Formula  Functional  Orientationally averaged coefficient of linear thermal expansion αL at 300 K from fully quasiharmonic r²SCAN calculations [×10⁻⁶ K⁻¹]  Degree of cancellation of the positive CTE contribution by negative thermal expansion (NTE) modes at T = 300 K, calculated with r2SCAN [%]
sulvanite-type copper tantalum sulfide  r²SCAN  15.4  4